| Compound | Case | Theory | Shortest distance from the molecule's C to the surface's Ti [Å] | Shortest distance from the molecule's O to the surface's Ti [Å] | Elongation of the molecule's most stretched C-O bond on adsorption [%] | Net Bader charge of the adsorbed molecule [e] |
|---|---|---|---|---|---|---|
| pristine (100) surface of TiN | tricarbonyl(trimethylenemethane)ruthenium adsorbed, 1.16 nm² cell | r²SCAN+rVV10 | 2.13 | 2.13 | 8 | -1.15 |